Simulation summary

At the DFT (r2SCAN) level, LiSr3IrO6 [C2/c] shows an iridium 5d occupation number per atom of 6.3, a normalized first moment of the occupied Ir 5d projected density of states about the VBM of -4.55 eV, an oxygen 2p occupation number per atom of 5.1 and a normalized first moment of the occupied O 2p projected density of states about the VBM of -3.17 eV.